Simulation summary

PBE0-D3(BJ)/SMD//B3LYP-D4 gives the hydrolysis of the Ge–H bond in the germanium cluster model GeH(GeH3)2–H in aqueous solution (4 additional explicit water molecules, pure water, direct pathway without an adduct) (remark: this method missed its lab check; ωB97M-V's barriers for Ge and SiGe are far above those from measured etch rates) a Gibbs free energy barrier at 25 °C (largest rise from the reactants or any preceding minimum) of 178.1 kJ/mol and a log₁₀(k_TST/s⁻¹) per bond (pure H₂O, 25 °C) of -18.4.

rev-vdW-DF2 predicts that the loss of one H atom from adsorbed CHNH to the Al/Rh-terminated RhAl(110) surface, leaving CNH* and H* (remark: not checked against measurements) has a reaction energy with each species adsorbed separately of 0.09 eV.

DFT-r2SCAN predicts that an O atom (bonded to 1 In and 3 Zn; 2.34 Å from the defect) at interstitial H (charge -1; as a hydroxyl; nearest metals Zn at 2.4 Å, Zn at 2.5 Å, Zn at 2.5 Å, Zn at 2.5 Å and Zn at 2.6 Å) in amorphous In-Zn oxide (In:Zn = 1:5) (remark: such values missed their lab check; a learned potential made the glass; it may ionize in a larger cell; metals trap two of the electrons, and in HSE06 such forms are almost never as stable as charge +1) has a ¹⁷O quadrupole coupling constant (C_Q) of 2.27 MHz and an asymmetry parameter η of the electric field gradient tensor of 0.78.

rev-vdW-DF2 predicts that Sn_Si in δ-Ni2Si(100) (Ni termination, depth 3.1 Å) (axis convention b < a < c) (remark: this method missed its lab check on pure metals; the clean slab may be magnetic) has a substitutional energy of Sn at the Si site (reference states: crystalline α-Sn and Si) of 1.73 eV.

DFT-HSE06 predicts that B2LaRh3 (#191) (at the r2SCAN equilibrium geometry) has an average carrier speed at the Fermi level of 6.61 ×10⁵ m/s.

DFT-r2SCAN gives an In atom (neighbours O at 2.09, 2.12, 2.13, 2.21, 2.23 and 2.46 Å; nearest metal Zn at 2.88 Å; 5.36 Å from the defect) at an O vacancy holding one H (charge 0; as H on metal; the missing O was bonded to 2 In and 1 Ga; nearest metals Ga at 1.6 Å, In at 1.8 Å, In at 3.2 Å, Ga at 3.2 Å and Zn at 3.5 Å) in a-InGaZnO (In:Ga:Zn = 2:1:2) (remark: a learned potential made the glass; this form is never the stable one in HSE06) a s-orbital spin population in the atom's PAW sphere of 0.002 electrons, a p contribution to the atom's net spin in its projector augmented-wave (PAW) sphere of 0.001 electrons and a n_d↑ − n_d↓ in the atom's PAW sphere of 0.001 electrons.

HSE06 + a hydrogenic model with r2SCAN's band mass gives interstitial Ti in α-Ga2O3 (R-3c) (remark: a lower state may be missing; not converged with the cell's size; less sure for a partly filled d or f shell; the host's gap may be too narrow; this method missed its lab check) an E(1+/2+) - E_VBM of 4.57 eV, an E_CBM - E(1+/2+) of 0.07 eV, an E(0/1+) - E_VBM of 4.62 eV and an E_CBM - E(0/1+) of 0.02 eV.

ωB97M-V//ωB97X-D3(BJ) gives gaseous MoBr4⁺ (cation of: molybdenum tetrabromide) a ground-state multiplicity of 2.

RPBE//rev-vdW-DF2 predicts that the reaction CH2NH2* → CHNH2* + H* on Mo/N-terminated β-Mo2N(001) (remark: the program warned about an electronic state) has an activation barrier relative to the adsorbed reactant of 0.92 eV.

r2SCAN-D4//ωB97X-D3(BJ) predicts that the removal of one hydrogen atom from an isolated C6HF5 molecule to leave C6F5 (parent molecule: pentafluorobenzene) (remark: not checked against measurements) has a D_0 of 4.84 eV.

DFT-r2SCAN gives substitutional molybdenum on the scandium site (Mo_Sc) in ordered Sc0.125Al0.875N (#8) (ordered phase of the alloy) a shortest Mo–N separation, defect charge -1 of 2.04 Å, a molybdenum displacement from the lattice site in the -1 charge state of 0.47 Å, a shortest Mo–N separation, defect charge -2 of 2.12 Å and a molybdenum displacement from the lattice site in the -2 charge state of 0.34 Å.

PBEsol ΔSCF on r2SCAN+rVV10 geometries gives a Ge atom (bonded to 3 Rh of the surface) of reacted GeCl4 (split into Ge (on Rh) and 4 × Cl (on Rh)) on adsorbate-free Rh (111) facet (surface coverage 1.01 nm⁻²) (remark: not checked against measurements; a 3p hole stands in for the 3d one; other products may be lower) an E_B(Ge 3d5/2) + Φ(adsorbate-free surface) − E_B(Ge 3d5/2 of Ge bonded to 4 Cl in gas-phase GeCl4) of -5.32 eV.

rev-vdW-DF2 gives the reaction CoO(iPr-amd)* → CoO* + iPr-amd* on Co(0001) (iPr-amd: N,N'-diisopropylacetamidinate) (remark: this method missed its lab check) an activation barrier relative to the adsorbed reactant of 0.93 eV.

r2SCAN+rVV10 with HSE06 band edges gives an interstitial hydrogen atom (H_i) in TeZn (#216) a most positive thermodynamically stable charge state of 1 e and a minimum stable charge state of -1 e.

ωB97M-V//ωB97X-D3(BJ) predicts that gaseous AlCl2(NH2) (name: amidodichloroaluminium) (remark: not checked against measurements) has an AIE of 9.91 eV, an adiabatic EA of 0.50 eV and an anion VDE of 1.84 eV.

r2SCAN+rVV10 gives polar orthorhombic (Pca21) ZrO2 with Gd on 6.25% of the cation sites and compensating vacancies on 1.56% of the O sites ((001) film, ε_xx = ε_yy = +1%, single SQS cell (Zr30Gd2O63)) a mean Born dynamical charge of Gd of 4.05 e, a mean Born dynamical charge of Zr of 5.34 e and a mean Born dynamical charge of O of -2.67 e.